First-principles data

LaYO3(11-20) (#164) (5.6 Å film) was studied in r2SCAN+D3(BJ)-ATM, where its electron affinity χ equals 1.14 eV.

CsSrBr3(001) (#62) (8.1 Å film) was studied in HSE06@PBE, where its electron affinity χ equals 1.92 eV.